First-principles data

crystal, case, theory, remark, "cation interlayer relaxation Δd_7,8 vs. bulk (counted from the P+ surface) [%]"
polar o-phase (Pca21) Hf0.5Zr0.5O2 (101) film with 8 layers of metal ions and vacuum on both sides, "polar axis: c, ordering: alternate Hf and Zr planes, cell area: 37 Å², adsorbed per face: 3 H2O/cell, positive-to-negative face transfer: 1 H⁺/cell", r²SCAN+rVV10, not checked against measurements, -3.9